crystal; symmetry; case; method; remark; overall reaction energy, normalized per atom removed [eV]
fluorinated rutile SnO2(110), with 9.3 F per nm²; -; reaction Sn* + 4 F* + TMEDA(g) → Sn vacancy + SnF4(TMEDA)(g) (TMEDA = tetramethylethylenediamine) at a top Sn atom (originally bonded to 5 O and 1 F), 1.29 nm² cell; rev-vdW-DF2//r²SCAN+rVV10; "not checked against measurements; sensitive to the slab's thickness"; 2.34
AlF3(s); R-3c; etch reaction AlF3(s) + 2 CH3COOH(g) → AlF(CH3COO)2(g) + 2 HF(g); HSE06-D3(BJ)//r²SCAN+rVV10; only r2SCAN+rVV10 has a lab check's verdict; 2.70